Simulation summary

- 4H-SiC (P63mc), Al on Si's site next to Al on Si's site, 4H polytype, charge 0, spin 1, on the quasi-cubic site of Si and the quasi-cubic site of Si, about Cs symmetry, nucleus: C with 3 Si at 1.85 to 1.86 Å and 1 Al at 2.00 Å, 3.15 Å from the atom with the most spin, mean of 2 alike: HSE06 (remark: the ground state is unsure; probably depends on the cell's size) A_iso(¹³C) 7.87 MHz, dipolar ¹³C hyperfine coupling constant T (A∥ = a_iso + 2T) 6.15 MHz, spin-up minus spin-down electron count in the atom's Voronoi cell 0.146 electrons, PAW-sphere s spin population of the atom 0.005 electrons, p-orbital spin population in the atom's PAW sphere 0.086 electrons
- C (Fd-3m), Mg on C's site next to S on C's site, charge +1, spin 1/2, about C3v symmetry, nucleus: C with 4 C at 1.50 to 1.55 Å, 2.4 Å from the atom with the most spin, mean of 3 alike: DD-PBE0 on HSE06 geometries A_iso(¹³C) 5.40 MHz, dipolar ¹³C hyperfine coupling constant T (A∥ = a_iso + 2T) 1.56 MHz, spin-up minus spin-down electron count in the atom's Voronoi cell 0.010 electrons